First-principles data

## sellaite (MgF2), As(i)
DD-RSH-CAM results
remark: a lower state may be missing; an unsure finite-size correction; the carriers may be the host's own; a charge may not be stable; the host's gap may be too wide; this method missed its lab check
trap level Et − Ev (+5/+3): 4.62 eV
trap depth Ec − Et (+5/+3): 9.59 eV

## A-La2O3, P(La)
DD-RSH-CAM results
remark: r2SCAN misplaces the host's 4f levels; the host's gap may be too wide
trap level Et − Ev (+2/0): 4.64 eV
trap depth Ec − Et (+2/0): 1.64 eV

## 4H-SiC (P63mc), Be on C's site, on the quasi-cubic site of C, net spin 3 μB at charge +1 and 2 μB at charge 0
r²SCAN results
remark: one charge is never the lowest (negative U); the same atoms are lower as another defect; the spin is unsure; this method missed its lab check
trap level Et − Ev (+1/0): 0.75 eV
donor ionization energy (+1/0): 1.86 eV

## freestanding 1T-HfSe2 monolayer with one Bi adatom
r2SCAN+rVV10 results
remark: depends on the cell's size; the carrier is lower when delocalised; such values missed their lab check
acceptor ionization energy (0/−1): 1.25 eV
trap depth Ec − Et (0/−1): -0.29 eV
(0/-1) transition level referenced to vacuum: -4.65 eV

## ZnTe (F-43m), Co(Zn)
HSE results
remark: spin-orbit coupling matters here, and is left out; less sure for a partly filled d or f shell; this method missed its lab check
acceptor ionization energy (0/−1): 1.57 eV
trap depth Ec − Et (0/−1): 0.75 eV

## α-Al2O3 (R-3c), Zn(i)
G0W0@r2SCAN + r2SCAN relaxation energies results
remark: a lower state may be missing; the host's gap may be too narrow; not converged with the cell's size; not checked against measurements
trap level Et − Ev (+2/0): 7.56 eV
trap level Et − Ev (0/−2): 8.53 eV

## baddeleyite-type HfO2, Ta(Hf), in its lowest form at each charge
HSE results
remark: not checked against measurements
acceptor ionization energy (0/−1): 5.18 eV
pressure coefficient of the (0/-1) transition level relative to the valence band maximum: 18 meV/GPa
pressure derivative of the (0/-1) level depth below the conduction-band minimum: -17 meV/GPa

## O_Bi defect in a free-standing BiOCl monolayer
r2SCAN+rVV10 + spin-orbit coupling results
remark: the same atoms are lower as another defect; such values missed their lab check
trap level Et − Ev (+2/0): -0.14 eV
trap depth Ec − Et (+2/0): 2.99 eV
(+2/0) transition level referenced to vacuum: -7.88 eV

## cubic GaAs, Ta(Ga)
r2SCAN with HSE06 band edges results
remark: spin-orbit coupling matters here, and is left out; less sure for a partly filled d or f shell; a charge may not be stable
trap level Et − Ev (+2/+1): 0.18 eV
trap depth Ec − Et (+2/+1): 1.18 eV

## B-Ta2O5 (C2/c), S on O's site, on the 4e site with 2 Ta neighbours at a mean 1.91 Å
HSE results
remark: the host's gap is unsure
acceptor ionization energy (0/−1): 4.60 eV
trap depth Ec − Et (0/−1): 0.16 eV

## anatase (TiO2), N(i)
r2SCAN with HSE06 band edges results
remark: a lower state may be missing; an unsure finite-size correction; the host's gap is unsure
trap level Et − Ev (+5/+3): 1.29 eV
trap depth Ec − Et (+5/+3): 2.34 eV

## α-Si3N4 (P31c), Ti on Si's site, on the 6c site with 4 N neighbours at a mean 1.74 Å
G0W0@r2SCAN + r2SCAN relaxation energies results
remark: less sure for a partly filled d or f shell; may be too deep; the host's gap may be too narrow; not converged with the cell's size; not checked against measurements
acceptor ionization energy (0/−1): 4.32 eV

## monoclinic ZrO2, Ge(Zr), net spin 1 μB at charge +1 and 0 μB at charge 0
DD-r2SCAN results
remark: the host itself traps this carrier about as well
trap level Et − Ev (+1/0): 1.03 eV
donor ionization energy (+1/0): 4.98 eV

## Fe_Hf point defect in suspended monolayer 1T-HfS2
rev-vdW-DF2 results
remark: such values missed their lab check
trap level Et − Ev (+2/+1): -1.01 eV
trap depth Ec − Et (+2/+1): 2.23 eV
(+2/+1) transition level referenced to vacuum: -7.53 eV
trap level Et − Ev (+1/0): -0.09 eV
donor ionization energy (+1/0): 1.32 eV
(+1/0) transition level referenced to vacuum: -6.61 eV

## B-Nb2O5 (C2/c), Cr on Nb's site
G0W0@r2SCAN + r2SCAN relaxation energies results
remark: less sure for a partly filled d or f shell; the host's gap is unsure; not converged with the cell's size; not checked against measurements
trap level Et − Ev (+1/0): 1.64 eV

## interstitial O in amorphous In-Ga oxide (In:Ga = 1:1), at a site where it rests at charge 0 as a peroxide ion, with O bonded to In at 2.19 Å, In at 2.24 Å, Ga at 2.33 Å, and O bonded to Ga at 1.87 Å, In at 2.36 Å
HSE results
remark: a learned potential made the glass; not checked against measurements, and a related check on crystals missed; one site in one model
trap level Et − Ev (0/−2): 1.69 eV